Simulation summary

Ba₃Ga₄Si₂ (space group C2/m, No. 12), (110) slab, 8.1 Å thick layer by HSE06 (remark: doubtful: it includes the strain energy of another functional's geometry) -> E_surf 0.84 J m-2
InSeO3F (space group P21/m), (010) surface, 10.2 Å film by TM (remark: doubtful: it includes the strain energy of another functional's geometry) -> E_surf 0.43 J m-2
CaIn₂ (space group P6₃/mmc, No. 194), (112̄0) slab, 9.7 Å thick layer by r2SCAN -> E_surf 0.88 J m-2
BaAu₂InSn (space group P4/nmm, No. 129), (110) slab, 7.3 Å thick layer by PBEsol -> E_surf 0.72 J m-2